r²SCAN predicts that Rb2In4O7 (P-31m) has a n(O 2p) per atom summed over filled states of 5.0 and a centre of gravity of the occupied O 2p states with respect to the top of the valence band of -1.41 eV.

r2SCAN+rVV10 gives C₁₀H₁₀N₄O₂S₂ (P1̄, no. 2) a n(N 2p) per atom summed over filled states of 2.8, a centre of gravity of the occupied N 2p states with respect to the top of the valence band of -5.01 eV, a n(S 3p) per atom summed over filled states of 3.8 and a centre of gravity of the occupied S 3p states with respect to the top of the valence band of -3.34 eV.

r2SCAN+rVV10 gives InGa4S7 (Pmn21) a n(In 5s) per atom summed over filled states of 1.3, a centre of gravity of the occupied In 5s states with respect to the top of the valence band of -3.76 eV, a n(In 5p) per atom summed over filled states of 1.2, a n(Ga 4s) per atom summed over filled states of 0.9, a centre of gravity of the occupied Ga 4s states with respect to the top of the valence band of -7.83 eV and a n(Ga 4p) per atom summed over filled states of 1.7.

r²SCAN predicts that Y4Co3In16 (P4/mmm) has a n(In 5p) per atom summed over filled states of 2.1 and an occupied In 5p band center relative to the Fermi level of -3.30 eV.

r²SCAN predicts that YNiSn2 (Cmcm) has a n(Y 4d) per atom summed over filled states of 2.1, an occupied Y 4d band center relative to the Fermi level of -2.44 eV, a n(Ni 3d) per atom summed over filled states of 9.0, an occupied Ni 3d band center relative to the Fermi level of -2.10 eV, a n(Sn 5s) per atom summed over filled states of 1.3 and an occupied Sn 5s band center relative to the Fermi level of -8.19 eV.

r²SCAN gives M-fergusonite TbNbO₄ a n(Tb 5d) per atom summed over filled states of 1.1, a centre of gravity of the occupied Tb 5d states with respect to the top of the valence band of -2.88 eV, a n(Nb 4d) per atom summed over filled states of 2.6, a centre of gravity of the occupied Nb 4d states with respect to the top of the valence band of -3.40 eV, a n(O 2p) per atom summed over filled states of 4.8 and a centre of gravity of the occupied O 2p states with respect to the top of the valence band of -2.10 eV.

r²SCAN gives ordered Ba₀.₅Sr₀.₅PdTl₂ (Amm2, no. 38) a n(Tl 6p) per atom summed over filled states of 2.1 and an occupied Tl 6p band center relative to the Fermi level of -2.38 eV.

r2SCAN+rVV10 predicts that C12H22Au2Cl6F4P2 (C2/m) has a n(H 1s) per atom summed over filled states of 0.8, a centre of gravity of the occupied H 1s states with respect to the top of the valence band of -5.12 eV, a n(Cl 3p) per atom summed over filled states of 5.3, a centre of gravity of the occupied Cl 3p states with respect to the top of the valence band of -1.86 eV, a n(F 2p) per atom summed over filled states of 5.3 and a centre of gravity of the occupied F 2p states with respect to the top of the valence band of -5.75 eV.

r2SCAN+rVV10 predicts that CH₄EuNaO₇P₂ (P2₁/c, no. 14) has a n(Eu 5d) per atom summed over filled states of 1.1, a centre of gravity of the occupied Eu 5d states with respect to the top of the valence band of -3.34 eV, a n(Eu 4f) per atom summed over filled states of 6.2, a centre of gravity of the occupied Eu 4f states with respect to the top of the valence band of -0.80 eV, a n(H 1s) per atom summed over filled states of 0.5 and a centre of gravity of the occupied H 1s states with respect to the top of the valence band of -5.53 eV.

r²SCAN predicts that YCo₄Sb₂ (P4₂/mnm, no. 136) has a n(Sb 5p) per atom summed over filled states of 3.8 and an occupied Sb 5p band center relative to the Fermi level of -4.00 eV.

r2SCAN+rVV10 predicts that Na₂BiInCl₆ (R3, no. 146) has a n(Cl 3p) per atom summed over filled states of 5.5 and a centre of gravity of the occupied Cl 3p states with respect to the top of the valence band of -2.52 eV.

r2SCAN+rVV10 predicts that Pa₂Sn₂Se₇ (Imm2, no. 44) has a n(Se 4p) per atom summed over filled states of 4.3 and a centre of gravity of the occupied Se 4p states with respect to the top of the valence band of -2.76 eV.

r²SCAN gives Mg₆ZnIn (P6̄m2, no. 187) a n(Zn 3d) per atom summed over filled states of 10, an occupied Zn 3d band center relative to the Fermi level of -7.42 eV, a n(In 5s) per atom summed over filled states of 1.7, an occupied In 5s band center relative to the Fermi level of -5.97 eV, a n(In 5p) per atom summed over filled states of 3.8 and an occupied In 5p band center relative to the Fermi level of -2.88 eV.

r²SCAN gives PuWN3 (R3c) a n(N 2p) per atom summed over filled states of 4.0 and an occupied N 2p band center relative to the Fermi level of -4.17 eV.

r²SCAN gives Y₅RhSe₄ (I4/mmm, no. 139) a n(Y 4d) per atom summed over filled states of 2.1, a n(Rh 4d) per atom summed over filled states of 8.5, an occupied Rh 4d band center relative to the Fermi level of -2.64 eV, a n(Se 4p) per atom summed over filled states of 4.6 and an occupied Se 4p band center relative to the Fermi level of -4.89 eV.

r2SCAN+rVV10 gives Rb₂AgNbSe₄ (Fddd, no. 70) a n(Rb 4p) per atom summed over filled states of 6.0, a centre of gravity of the occupied Rb 4p states with respect to the top of the valence band of -10.57 eV, a n(Ag 4d) per atom summed over filled states of 9.7, a centre of gravity of the occupied Ag 4d states with respect to the top of the valence band of -3.64 eV, a n(Nb 4d) per atom summed over filled states of 4.0 and a n(Se 4p) per atom summed over filled states of 4.7.

r²SCAN gives LaHo₂TaO₇ (Cmcm, no. 63) a n(Ta 5d) per atom summed over filled states of 2.3, a centre of gravity of the occupied Ta 5d states with respect to the top of the valence band of -3.75 eV, a n(O 2p) per atom summed over filled states of 4.9 and a centre of gravity of the occupied O 2p states with respect to the top of the valence band of -1.94 eV.

r2SCAN+rVV10 predicts that RaMgBiH (P3m1, no. 156) has a n(Bi 6s) per atom summed over filled states of 1.8, a centre of gravity of the occupied Bi 6s states with respect to the top of the valence band of -9.58 eV, a n(Bi 6p) per atom summed over filled states of 5.0, a centre of gravity of the occupied Bi 6p states with respect to the top of the valence band of -0.97 eV, a n(H 1s) per atom summed over filled states of 1.7 and a centre of gravity of the occupied H 1s states with respect to the top of the valence band of -2.91 eV.

r²SCAN predicts that Mn₂Pt₃Ga (C2/m, no. 12) has a n(Mn 3d) per atom summed over filled states of 5.5, an occupied Mn 3d band center relative to the Fermi level of -3.22 eV, a n(Pt 5d) per atom summed over filled states of 9.1, an occupied Pt 5d band center relative to the Fermi level of -3.87 eV, a n(Ga 4s) per atom summed over filled states of 1.3 and an occupied Ga 4s band center relative to the Fermi level of -7.64 eV.

r²SCAN gives MgZr3As4 (Cmmm) a n(Zr 4d) per atom summed over filled states of 3.0, an occupied Zr 4d band center relative to the Fermi level of -3.30 eV, a n(As 4s) per atom summed over filled states of 1.6, an occupied As 4s band center relative to the Fermi level of -11.61 eV, a n(As 4p) per atom summed over filled states of 4.1 and an occupied As 4p band center relative to the Fermi level of -3.60 eV.

r²SCAN predicts that Zr₂NiSb₂ (P6₃/mmc, no. 194) has a n(Sb 5p) per atom summed over filled states of 3.7 and an occupied Sb 5p band center relative to the Fermi level of -4.08 eV.

r²SCAN predicts that LaAgW2O8 (P-1) has a n(W 5d) per atom summed over filled states of 3.1, a centre of gravity of the occupied W 5d states with respect to the top of the valence band of -5.49 eV, a n(O 2p) per atom summed over filled states of 4.8 and a centre of gravity of the occupied O 2p states with respect to the top of the valence band of -3.87 eV.

r²SCAN predicts that Rh₂ZrAl (Fm3̄m, no. 225) has a n(Rh 4d) per atom summed over filled states of 8.4, an occupied Rh 4d band center relative to the Fermi level of -3.38 eV, a n(Zr 4d) per atom summed over filled states of 2.9, an occupied Zr 4d band center relative to the Fermi level of -3.60 eV, a n(Al 3p) per atom summed over filled states of 2.2 and an occupied Al 3p band center relative to the Fermi level of -3.84 eV.

r²SCAN gives RhPd₂Cu (R3m, no. 160) a n(Rh 4d) per atom summed over filled states of 8.2, an occupied Rh 4d band center relative to the Fermi level of -2.64 eV, a n(Pd 4d) per atom summed over filled states of 9.3, an occupied Pd 4d band center relative to the Fermi level of -2.86 eV, a n(Cu 3d) per atom summed over filled states of 9.8 and an occupied Cu 3d band center relative to the Fermi level of -2.22 eV.

r2SCAN+rVV10 gives C₁₈H₁₃Br₃N₂O (P1̄, no. 2) a n(C 2p) per atom summed over filled states of 2.7, a centre of gravity of the occupied C 2p states with respect to the top of the valence band of -5.20 eV, a n(H 1s) per atom summed over filled states of 0.7, a centre of gravity of the occupied H 1s states with respect to the top of the valence band of -6.02 eV, a n(O 2p) per atom summed over filled states of 4.6 and a centre of gravity of the occupied O 2p states with respect to the top of the valence band of -3.49 eV.

r²SCAN gives Sr₂Ga₅Ge₃ (P4̄m2, no. 115) a n(Ga 4s) per atom summed over filled states of 1.2, an occupied Ga 4s band center relative to the Fermi level of -6.50 eV, a n(Ga 4p) per atom summed over filled states of 2.2, an occupied Ga 4p band center relative to the Fermi level of -3.61 eV, a n(Ge 4s) per atom summed over filled states of 1.4 and an occupied Ge 4s band center relative to the Fermi level of -8.81 eV.

r2SCAN+rVV10 predicts that AuNbF₁₀ (P1̄, no. 2) has a n(Au 5d) per atom summed over filled states of 7.9, a centre of gravity of the occupied Au 5d states with respect to the top of the valence band of -5.15 eV, a n(Nb 4d) per atom summed over filled states of 2.2, a centre of gravity of the occupied Nb 4d states with respect to the top of the valence band of -4.15 eV, a n(F 2p) per atom summed over filled states of 5.4 and a centre of gravity of the occupied F 2p states with respect to the top of the valence band of -2.54 eV.

r²SCAN gives La4InSnN (Cmcm) a n(La 5d) per atom summed over filled states of 1.8, an occupied La 5d band center relative to the Fermi level of -1.91 eV, a n(La 4f) per atom summed over filled states of 0.2, an occupied La 4f band center relative to the Fermi level of -1.78 eV, a n(In 5s) per atom summed over filled states of 1.2 and an occupied In 5s band center relative to the Fermi level of -5.18 eV.

r²SCAN predicts that Zr₄PdSi (P4/mcc, no. 124) has a n(Zr 4d) per atom summed over filled states of 3.0, an occupied Zr 4d band center relative to the Fermi level of -1.55 eV, a n(Pd 4d) per atom summed over filled states of 9.2, an occupied Pd 4d band center relative to the Fermi level of -3.94 eV, a n(Si 3p) per atom summed over filled states of 3.0 and an occupied Si 3p band center relative to the Fermi level of -3.00 eV.

r2SCAN+rVV10 gives AgSn2SbTe4 (P2/m) a n(Ag 4d) per atom summed over filled states of 9.9, an occupied Ag 4d band center relative to the Fermi level of -4.26 eV, a n(Sn 5s) per atom summed over filled states of 1.8, an occupied Sn 5s band center relative to the Fermi level of -6.46 eV, a n(Sn 5p) per atom summed over filled states of 2.0 and a n(Sb 5s) per atom summed over filled states of 1.9.

r²SCAN gives AlSnO₃ (P3̄1m, no. 162) a n(O 2p) per atom summed over filled states of 5.1 and a centre of gravity of the occupied O 2p states with respect to the top of the valence band of -2.64 eV.

r²SCAN gives Y₈GaSn₂ (C2/m, no. 12) a n(Y 4d) per atom summed over filled states of 2.0, an occupied Y 4d band center relative to the Fermi level of -1.36 eV, a n(Ga 4s) per atom summed over filled states of 1.2, an occupied Ga 4s band center relative to the Fermi level of -6.45 eV, a n(Ga 4p) per atom summed over filled states of 2.6 and an occupied Ga 4p band center relative to the Fermi level of -1.77 eV.